At the HSE06 hybrid DFT level, Si shows a theoretical widest band gap in the vicinity of the Fermi level of 1.207 eV and a theoretical energy gap between occupied and unoccupied states of 1.207 eV. Experiment gives it a band gap of 1.11 eV (300 K). According to MACE-MPA-0 (machine-learned potential), a neutral vacant N site (next to 2 Ge and 1 Si) in Ge₃N₈Si₃ in R3 (28-atom host supercell, chemical potentials taken from the elemental phases) has a defect formation energy of 2.42 eV. At the PET-OMAD-S (machine-learned potential) level, Ag substituting for Li in LiNi2Tl in P63/mmc (1 in 6) shows an energy of substitution of 0.78 eV. According to DFT (PBE), a (100)-oriented surface of K-Ca-Bi compound K₅Ca₂Bi₃ in I4/mmm (8.5-Å-thick slab) has a mean nearest-neighbour (NN) spacing of 3.446 Å, a distance between the top and bottom atomic planes of the slab of 6.814 Å and a minimum nearest-neighbour distance of 3.158 Å. According to RPBE, a (100)-oriented surface of CdHgS₂ (cadmium mercury sulfide) in Pmn2₁ (8.3-Å-thick slab) (remark: doubtful: it includes the strain energy of another functional's geometry) has a surface energy γ of 0.11 J m⁻². At the LAK level, a neutral In vacancy in zinc-blende InSb in F-43m (32-atom cell) (remark: doubtful: the moment doesn't fit the electron count, so bands are partly filled on this k-mesh) shows a total magnetic moment per cell of 0.719 μ_B and a largest local magnetic moment (spin contribution) of 0.026 μ_B. At the PET-OMat-S (machine-learned potential) level, a neutral vacant P site (site 2 of 2) in As₂Ga₃P in P3m1 (36-atom host supercell, chemical potentials taken from the elemental phases) shows a defect formation energy of 3.15 eV. According to DFT (PBEsol), the (100) surface of GeSi3 in Pmn21 (7.8 Å film, hydrogen-capped) has an electron affinity χ of 3.53 eV. According to DFT (PBEsol), CuPt-ordered AsIn₂P(11-20) surface (10.6-Å-thick slab) has a mean nearest-neighbour (NN) spacing of 2.551 Å, a distance between the top and bottom atomic planes of the slab of 9.124 Å and a minimum nearest-neighbour distance of 2.508 Å. At the MACE-MPA-0 (machine-learned potential) level, GeO₄Pb in Pmn2₁ shows a Debye characteristic temperature from elastic data of 433.0 K. At the PET-OMat-S (machine-learned potential) level, Ge₂Pd₃PtSi₂ in Cmc2₁ shows a shear modulus (VRH average) of 50.86 GPa, a Young's modulus E in the Hill approximation of 135.8 GPa, a highest Γ-point phonon frequency of the simulation cell of 340.7 1/cm, a mixing energy relative to PtPd₃Si₄ and PtPd₃Ge₄ in the Cmc21 structure of 11.46 meV/atom, a ν_VRH of 0.335 and a polycrystalline longitudinal elastic wave velocity v_l of 4.692 km s⁻¹. According to SCAN, a (110)-oriented surface of Y₂ScInN₄ (yttrium scandium indium nitride) in P4mm (11.9-Å-thick slab) has an electron affinity χ of 2.28 eV.